DFT results

| Crystal | Case | Theory | Remark | Result |
|---|---|---|---|---|
| AlCpCl adsorbed on Al/Cu-terminated θ-CuAl2(101) | - | r2SCAN+rVV10//rev-vdW-DF2 | the same calculation in rev-vdW-DF2 missed its lab check | formation energy taking Al(s), CH4(g), HCl(g) and H2(g) as the reference states 4.18 eV |
| SiF3 adsorbed on Pt(111) | - | optB88-vdW//rev-vdW-DF2 | the same calculation in rev-vdW-DF2 missed its lab check | formation energy w.r.t. HF(g) + SiH4(g) + H2(g) -5.35 eV |
| V_P close to the coherent In0.5Ga0.5P/GaAs(001) heterointerface, In0.5Ga0.5P strained to GaAs | 3.5 Å into the In0.5Ga0.5P from interface 1, at a site bonded to 2 Ga + 2 In, Fermi level at the VBM of GaAs, against black P | r2SCAN meta-GGA | one site in one model; not checked against measurements | formation energy for a defect charge of +1 2.37 eV; formation energy for a defect charge of 0 2.92 eV; formation energy for a defect charge of -1 3.55 eV |
| V_O near the interface of m-ZrO2 (001) over amorphous SiO2 | 1.8 Å into the monoclinic ZrO2 from interface 2, at a site bonded to 3 Zr, Fermi level at the VBM of monoclinic ZrO2, against O2 molecules | HSE06 hybrid DFT | one site in one model; not converged with the cell's size; not checked against measurements | formation energy for a defect charge of +2 -1.87 eV |
| molecular O2 at an interstitial site in a-In-Ga-O (In:Ga atomic ratio 1:5) | E_F at the conduction band minimum, O2 gas reservoir, average for sites adjoining voids | HSE06 hybrid DFT | a learned potential made the glass; not checked against measurements, and a related check on crystals missed; without dispersion | energy of formation for charge state 0 1.07 eV; energy of formation for charge state -1 0.00 eV; energy of formation for charge state -2 -0.70 eV |
| Al(CH2CHCH2)(CH3)(ads) on NiAl(100) with Al termination | - | r2SCAN+rVV10//rev-vdW-DF2 | the same calculation in rev-vdW-DF2 missed its lab check; some starts fell apart, so it may be short-lived | formation energy, ΔE_form, using solid Al, CH4 gas and H2 gas as references 2.28 eV |
| V_O defect in amorphous In-Nb oxide, In/Nb = 5/1 | site average, E_F at the conduction-band edge, referenced to ½O2 | HSE06 (relaxed in HSE06) | a learned potential made the glass; not checked against measurements; single trapped electrons weren't searched, and may be lower in hybrids | energy of formation for charge state +2 3.06 eV |
| fluorine interstitial defect in amorphous In-Ga-Zn oxide of metal composition In:Ga:Zn = 3:1:1 | site where it relaxes to a fluoride ion in the -1 charge state, d(F–In) = 2.24, 2.34, 2.47 Å, E_F = E_C, μ_F = ½E(F2) | r2SCAN meta-GGA | a learned potential made the glass; not checked against measurements; one site in one model | energy of formation for charge state -1 -3.10 eV |
| SiH2CH3 adsorbed on Ni/Si-terminated NiSi(111) precovered with 1.9 Me-amd per nm² | 1.54 nm² cell, Me-amd: N,N'-dimethylacetamidinate | rev-vdW-DF2 | this method missed its lab check on clean surfaces; the layer rearranges into a higher form than its reference, and a lower one may exist; the search may have missed a lower arrangement of the layer | formation energy w.r.t. CH4(g) + SiH4(g) + H2(g) -0.56 eV |
| Ga-on-Al substitution close to the Al2O3/In0.5Ga0.5As(001) interface, In0.5Ga0.5As cation-terminated | 1.6 Å into the amorphous Al2O3 from interface 2, the lower cation-terminated (001) face of In0.5Ga0.5As against Al2O3, at a site bonded to 4 O, Fermi level at the VBM of In0.5Ga0.5As, against α-Ga and fcc Al | HSE06 hybrid DFT | one site in one model; includes a wider rearrangement of the stack; a hybrid's energy for a metal is a doubtful reference; not checked against measurements | formation energy for a defect charge of 0 2.31 eV |
| CH2 adsorbed on Mo(110) with an Cl precoverage of 8.9 nm⁻² | surface cell area 1.12 nm² | rev-vdW-DF2 | this method missed its lab check on clean surfaces; the layer rearranges into a higher form than its reference, and a lower one may exist | formation energy w.r.t. CH4(g) + H2(g) 1.24 eV; change in adsorption energy relative to the clean surface (positive = weaker binding) 0.99 eV |
| cyclo[C(CH3)(SiCl)CHCHCHCH] adsorbed on Si-terminated ZrSi2(021) (axes c < a < b) | - | rev-vdW-DF2 | this method missed its lab check | formation energy referenced to gas-phase CH4, SiH4, HCl and H2 4.47 eV |
| CH3C(O)2CHC(C)O adsorbed on Rh(100) | - | optB88-vdW//rev-vdW-DF2 | the same calculation in rev-vdW-DF2 missed its lab check | formation energy w.r.t. CH4(g) + H2O(g) + H2(g) 5.72 eV |
| CH3CC adsorbed on (110)-oriented, Al/Rh-terminated RhAl after predeposition of 15.8 Al atoms per nm² | surface cell area 1.01 nm² | optB88-vdW//rev-vdW-DF2 | the same calculation in rev-vdW-DF2 missed its lab check on clean surfaces; the surface itself rearranges | formation energy w.r.t. CH4(g) + H2(g) 3.56 eV; change in adsorption energy relative to the clean surface (positive = weaker binding) 0.09 eV |
| CHCHCO on the (100) surface of iridium | - | optB88-vdW//rev-vdW-DF2 | the same calculation in rev-vdW-DF2 missed its lab check | formation energy w.r.t. CH4(g) + H2O(g) + H2(g) 2.84 eV |
| CH3CH2O adsorbate on Ru(0001) predosed with 1.3 cod per square nanometre | 1.59 nm² cell, cod: 1,5-cyclooctadiene | optB88-vdW//rev-vdW-DF2 | the same calculation in rev-vdW-DF2 missed its lab check on clean surfaces | formation energy w.r.t. CH4(g) + H2O(g) + H2(g) 0.76 eV |